{"formula": "HfTi5N6 (100)", "sg": "C2/m", "case": "13.5 Å thin film", "xc": "LDA", "work function [eV]": 3.56}
{"formula": "TiO2", "case": "(100) film, about 9 Å thick, with Te for the outermost O", "xc": "PBE", "density of states within about 0.2 eV of the Fermi level [states/eV per atom]": 0.420}
{"formula": "delafossite PdCoO2 (11-20)", "sg": "R-3m", "case": "8.4 Å thin film", "xc": "PBEsol", "mean distance to the nearest neighbour [Å]": 1.882, "distance between the film's outermost nuclei [Å]": 7.002, "shortest distance between two atoms [Å]": 1.824}
{"formula": "TaNbCN", "sg": "P3", "case": "neutral niobium vacancy (V_Nb) (6-fold site), supercell size: 36 atoms, reference: pure elements", "xc": "SevenNet-l3i5 (machine-learned potential)", "formation energy [eV]": 4.87}
{"formula": "MoW2O9", "sg": "P-3m1", "xc": "PBEsol", "formation energy [eV/atom]": -2.11}
{"formula": "MoIr3 (111)", "sg": "Pm-3m", "case": "6.7 Å thin film", "xc": "PBEsol", "mean distance to the nearest neighbour [Å]": 2.658, "distance between the film's outermost nuclei [Å]": 4.359, "shortest distance between two atoms [Å]": 2.642}
{"formula": "beta-Si3N4", "case": "germanium dopant on a nitrogen site (Ge_N) (site 1 of 2), substitution level 1/16", "xc": "PBEsol", "substitution energy [eV]": 7.01}
{"formula": "Nb (111)", "sg": "Im-3m", "case": "13.2 Å thin film", "xc": "r2SCAN", "work function [eV]": 3.79, "observed": "work function = 4.36 eV (bcc, single crystal, (111) face)"}
{"formula": "MgSn3O4", "sg": "Cm", "xc": "PBE+D3", "remark": "doubtful: it includes the strain energy of another functional's geometry", "formation energy [eV/atom]": -1.49}
{"formula": "ordered InP0.5Sb0.5 (11-20)", "sg": "P3m1", "case": "6.7 Å thin film", "xc": "PBE+D3", "remark": "doubtful: it includes the strain energy of another functional's geometry", "surface energy [J/m2]": 0.50}
{"formula": "zinc-blende Si0.5Sn0.5 (110)", "case": "d_slab = 6.4 Å, hydrogen termination", "xc": "PBEsol", "surface energy relative to the bulk and H2 molecules [J/m²]": 0.310}
{"formula": "GeSi2N4 (010)", "sg": "P2_1/m", "case": "7.4 Å thin film", "xc": "PBEsol", "electron affinity [eV]": 4.80}